Computed values

Rh2CdZn3 [Cmmm] by HSE => electronic density of states near the Fermi level (within about 0.2 eV) 0.254 states/eV per atom